First-principles data

GGA-PBEsol gives the point defect Al(Ge) in ordered Hf0.5Ti4.5Ge3 (space group No. 149) (substituted fraction x = 1/12) a substitution energy of 1.26 eV.
r2SCAN meta-GGA predicts that the point defect P(Se) in KCuSe (space group No. 194) (substituted fraction x = 1/8) has a substitution energy of 1.29 eV.
N12 predicts that the point defect Zn(Ga) in CaRh2GaGe (space group No. 107) (substituted fraction x = 1/5) has a substitution energy of 0.97 eV.
r2SCAN meta-GGA predicts that the point defect Sb(Te) (next to 4 Zn) in Mg2Zn4Se3Te3 (space group No. 8) (substituted fraction x = 1/9) (remark: doubtful) has a substitution energy of 1.72 eV.
HSE06 hybrid DFT gives the point defect Ca(Sr) in SrCuO2 (space group No. 63) (substituted fraction x = 1/8) (remark: doubtful: the cells may differ in a second way, such as a distortion that only some of them made, so their differences needn't come from the stated change) a substitution energy of -0.11 eV.
HSE06 hybrid DFT gives the point defect Pt(Cu) in Ba2CuO3 (space group No. 71) (substituted fraction x = 1/5) (remark: doubtful: it includes the strain energy of another functional's geometry) a substitution energy of -0.90 eV.
SevenNet-l3i5+D3(BJ) (machine-learned potential) gives the point defect Ca(Cu) in CuSiO3 (space group No. 51) (substituted fraction x = 1/8) (remark: not the ground state) a substitution energy of -5.29 eV.
PET-OMat-S (machine-learned potential) gives the point defect P(Se) in La4PtSeS2 (space group No. 10) (substituted fraction x = 1/4) a substitution energy of 0.75 eV.